clean monoclinic HfO2(001) slab, surface O atom (bonded to 2 Hf, and to B of the adsorbate; 0.2 Å above the adsorbate-free surface's top heavy atom) beside reacted B2H6 (split into BH2 (on Hf and O) and BH4 (on Hf)), surface concentration Γ = 0.95 nm⁻²; r2SCAN ΔSCF on r2SCAN+rVV10 geometries (remark: its lab check passed, but had no case like this; the surface is metastable, as it has a lower form; other products may be lower); O 1s BE (vs. E_vac of the adsorbate-free surface, one-point calibration to experiment): 537.56 eV; ΔE_B(O 1s) relative to the substrate line: 1.51 eV; O 1s XPS shift due to initial-state effects, measured from the substrate's own peak: 0.73 eV; O 1s final-state shift vs. the substrate line: 0.78 eV
tetragonal HfSiO4 (hafnium silicate) [No. 141], Al-Si pair (Al_Si–Si_Hf), minimum-energy configuration at every charge state; DFT (r2SCAN) (remark: not checked against measurements); relaxation volume at charge -1, Fermi level at the top of the valence band: -3.1 Å³; relaxation volume in charge state -1 with the Fermi level at the conduction band minimum: -7.0 Å³; ∂E^f/∂ε_biax, (001) plane, tensile ε > 0, q = -1, E_F = VBM: 298 meV/%; strain derivative of the defect formation energy for uniaxial stress along [100] (tensile strain positive), charge state -1, E_F at the VBM, minimum over defect orientations: 106 meV/%; formation energy change per unit tensile strain under [100] uniaxial stress, highest value over orientations, q = -1, E_F at the valence band maximum: 177 meV/%